| crystal | space group | case | functional | remark | result |
|---|---|---|---|---|---|
| a shorted capacitor of polar (Pca21) ZrO2 (111) between Al(111) electrodes | - | 6 cation planes thick, fcc Al strained to fit the film, abrupt single-domain model, polarization counted from cubic fluorite | PBEsol with a finer k-mesh on r2SCAN+rVV10 geometries | the same calculation in HSE06 missed its lab check | Schottky barrier for electrons ΦBn (P away from the contact) 0.70 eV; conduction-band offset from the electrode Fermi level (P toward the interface) 0.81 eV; Schottky barrier for holes ΦBp (P away from the contact) 3.14 eV; p-type Schottky barrier with polarisation pointing towards the interface 3.03 eV |
| Mo single atom + V_S(top) in free-standing 1T-HfS2 monolayer | - | - | RPBE on r2SCAN+rVV10 geometries | the same calculation in r2SCAN+rVV10 missed its lab check | binding energy at the global-minimum site with respect to the free atom, positive if bound 3.35 eV; saddle-point energy for passing through, measured from the free-atom limit -0.85 eV; ΔE at the most stable site, relative to an adatom on the defect-free sheet -0.26 eV; energy change from an adatom on the pristine sheet to the transition state for crossing the sheet 2.25 eV |
| a shorted capacitor of wurtzite Zn0.67Mg0.33O (0001) between Ti-ended TiN(111) electrodes | - | 8 cation planes thick, ordered alloy with zigzag chains of the rarer cation, rock-salt TiN strained to fit the film, single domain, planes counted from the interface that the polarization points away from | r2SCAN+rVV10 | not checked against measurements; the electrode is strained by up to 6.1%; an interface reacted | LDOS at EF (cation plane 1) 0.059 per eV per cation; LDOS at EF (cation plane 2) 0.033 per eV per cation; LDOS at EF (cation plane 3) 0.0099 per eV per cation; LDOS at EF (cation plane 4) 0.0024 per eV per cation; LDOS at EF (cation plane 5) 0.00066 per eV per cation; LDOS at EF (cation plane 6) 0.0038 per eV per cation |
| HfO2:(Al,F) in the polar Pca2₁ phase, 12.5% cation-site Al and 6.25% anion-site F | - | zero pressure, one Hf28Al4O60F4 SQS | r2SCAN+rVV10 | a more distorted form of the stress-free polar phase is lower | Q_Bader(Al), mean 2.60 e; Q_Bader(Hf), mean 2.73 e; Q_Bader(O), mean -1.39 e; Q_Bader(F), mean -0.83 e |
| melt-quenched amorphous InGaZnO4 (quench rate 3 K/ps) | - | 13 O atoms (those within 4 Å of the defect) at an O vacancy (charge +2; the missing O was bonded to 3 Ga; nearest metals Ga at 1.7 Å, Ga at 2.1 Å, Ga at 2.7 Å, Ga at 2.7 Å and In at 3.3 Å) | DFT-r2SCAN | not checked against measurements; a learned potential made the glass; includes a lasting rearrangement of the glass; without the cell's charged background, about 0.2 eV higher per unit of positive charge | mean initial-state chemical shift in O 1s binding energy with respect to the same sites in the defect-free host 0.01 eV |
| amorphous In-Zn oxide (In:Zn = 1:2) | - | Zn atom (bonded to 4 O at 1.91 to 2.14 Å), defect-free, quenched sample 2 | HSE06 on r2SCAN geometries | such values missed their lab check; a learned potential made the glass | ⁶⁷Zn NQCC (C_Q) 27.0 MHz |
| cubic Y2O3 | Ia-3 | N on O's site, charge +2, spin 1/2, about C1 symmetry, nucleus: N with 1 O at 1.38 Å and 3 Y at 2.30 to 2.58 Å, part of the defect and with the most spin | DFT-HSE06 | - | smallest-magnitude principal value of the ¹⁴N hyperfine tensor -12.3 MHz; ¹⁴N HFC principal value Aii (second largest in magnitude) -14.9 MHz; largest-magnitude principal value of the ¹⁴N hyperfine tensor 90.0 MHz; core polarisation term of the ¹⁴N isotropic HFCC -34.1 MHz |
| gaseous Sc(vinyl)Cl2⁻ | - | doublet, rearranged, anion of: dichloro(vinyl)scandium | ωB97X-D3(BJ) | - | Sc Hirshfeld charge 0.23 e; per-atom Cl Hirshfeld charge -0.40 e; Hirshfeld spin population on the Sc atom 0.93; spin population (Hirshfeld) of each chlorine atom 0.02 |
| aqueous half-reaction [MoOCl2(OH)(H2O)2] + H⁺ + e⁻ ⇌ [MoOCl2(H2O)3] | - | - | r2SCAN-D4/SMD//B3LYP-D4 with no outer waters | the same calculation in ωB97M-V/SMD missed its lab check; the method's mean absolute error on like measurements is 0.26 V | standard reduction potential on the SHE scale -0.63 V |
| amorphous In-Ga-Zn-O (In:Ga:Zn = 3:2:1) | - | Ga atom (bonded to 5 O; 2.80 Å from the defect) at interstitial H (charge -1; as a hydroxyl; nearest metals Zn at 2.3 Å, Ga at 2.5 Å, In at 2.7 Å, In at 2.7 Å and In at 2.7 Å) | DFT-r2SCAN | not checked against measurements; a learned potential made the glass; it may ionize in a larger cell; metals trap two of the electrons, and in HSE06 such forms are almost never as stable as charge +1; includes a lasting rearrangement of the glass; without the cell's charged background, about 0.2 eV higher per unit of positive charge; with the core hole its sign may differ | ΔEB(Ga 1s, initial state) with respect to the pristine-film Ga average -0.13 eV; initial-state Ga 1s core-level binding energy shift relative to the same atom in the defect-free structure -0.10 eV |
| tetragonal (P42/nmc) HfO2 with Si on 12.5% of the cation sites, the dopants occupying adjacent cation planes in turn, normal to the c axis of the polar phase | - | unstrained Hf28Si4O64 supercell | r2SCAN+rVV10 | the tetragonal cell is distorted, and is tetragonal only on average | Si effective coordination number 4.0; d_mean(Si), bond length 1.663 angstrom; Hf effective coordination number 6.5; d_mean(Hf), bond length 2.125 angstrom; O effective coordination number 2.7; d_mean(O), bond length 2.004 angstrom |
| Sc-doped ZnO (P63mc, 2.78% of Zn sites substituted, 1.2×10²¹ cm⁻³) | - | neutral dopants arranged periodically, fixed undoped r2SCAN cell, without spin-orbit interaction | HSE06 on r2SCAN geometries | this method missed its lab check | theoretical Δ(EC − EV) of the pristine host with the same density n of jellium-compensated electrons -0.136 eV; upward shift of the absorption onset energy (pristine host, same electron density, uniform neutralising background) 1.223 eV; electron effective mass from the plasma frequency (undoped host in jellium, same n) 0.437 m₀; bare plasma energy of the jellium-doped host at the same electron density 1.93 eV |
| clean TiN(100) | - | reaction Ru(chd)(CO)3 → C9H7O3Ru* + H* (by C-H scission, on the surface's metal atoms; Ru(chd)(CO)3 = tricarbonyl(1,3-cyclohexadiene)ruthenium) at a full inhibitor layer of butylphosphonic acid (bound by BuPO3H2 → PC4H10O3* + ½ H2; 5.6 per nm²), supercell area of 1.78 nm² | optB88-vdW//r2SCAN+rVV10 | not checked against measurements; a surface atom is drawn up, over an unknown barrier; from a constrained structure, not a true saddle; its electronic state is in doubt | TS energy relative to separated reactants 9.24 eV; ETS − EIS, with the adsorbed state as initial state (IS) 9.73 eV; inhibitor-induced shift in transition-state energy (inhibited minus uninhibited surface, each at its best site) 9.40 eV |
| rock-salt magnesia | - | Bi at the Mg position (Bi_Mg), defects of charge +1 at 1 × 10²⁰ cm⁻³, no scattering by free electrons or holes | PBEsol (partly with r2SCAN force constants) + T-matrix and Boltzmann transport | the same calculation in r2SCAN missed its lab check on dopants that give free carriers; the defect's scattering is probably a little low | 300 K lattice thermal conductivity with phonon MFPs boundary-limited to 20 nm 15.2 W/m·K; 300 K lattice thermal conductivity with phonon MFPs boundary-limited to 100 nm 21.8 W/m·K; 300 K lattice thermal conductivity with phonon MFPs boundary-limited to 1000 nm 26.9 W/m·K |
| reaction Ta(N(CH3)2)2(NH)* → Ta(N(CH3)2)2* + NH* on N-terminated ε-TaN(10-11) | - | - | optB88-vdW//rev-vdW-DF2 | this method puts whole depositions too far uphill | energy of reaction with all species adsorbed separately 0.53 eV |
| L10 PtCd | - | DFT-r2SCAN optimised crystal structure | r2SCAN + spin-orbit coupling | - | average Fermi velocity 11.4 ×10⁵ m/s |